Computed values

- fluorite-type In₂Pt, In-site Al (Al(In)), 1 in 16: DFT-PBE substitution energy -0.31 eV
- Nb2VMoO6 (R3): PET-OMat-S (machine-learned potential) (remark: doubtful: it relaxed to a cell whose proportions differ from the given one's by over 8%) energy of mixing ΔE_mix (reference states: V₃MoO₆ and Nb₃MoO₆, both in space group R3) -4.697 meV per atom
- InScGe₂O₇ (C2, no. 5): MACE-MPA-0 (machine-learned potential) ΔE_f -2.24 eV per atom
- CrMo₃N₄(112̄0) surface (P6̄m2, no. 187), 4.2 Å film: DFT (LDA) (remark: doubtful) density of states N(E) averaged over approximately E_F ± 0.2 eV 0.460 states/eV per atom
- In4Al2N5P (Cm): DFT-PBEsol density of states N(E) averaged over approximately E_F ± 0.4 eV 0.063 states/eV per atom
- Sn₂CdTe₃(101̄0) surface (P3̄m1, no. 164), 15.5 Å film: WC CBM depth below vacuum 4.20 eV
- TaWC2 (Pmm2), neutral W-on-Ta antisite, 32-atom cell, from the pure elements: DFT-PBEsol formation energy -0.07 eV
- CdSbS2Cl (Pnma), (001) surface, 19.2 Å film: DFT-PBE CBM depth below vacuum 4.51 eV
- NiCuAl (P3m1), (11-20) surface, 8.0 Å film: DFT-PBE workfunction 4.35 eV
- beta-AlGaO₃ (C2/m, no. 12), Ga-site Mg (Mg(Ga)), 16.7% Mg: DFT-PBE highest spin magnetic moment among all atomic sites 0.141 μ_B
- rutile germanium dioxide(100) surface, 4.4 Å film: RPBE (remark: doubtful: it includes the strain energy of another functional's geometry) specific surface energy 0.40 J/m^2
- Sn₄Pd(110) surface (Ccce, no. 68), 11.2 Å film: DFT-r2SCAN workfunction 4.20 eV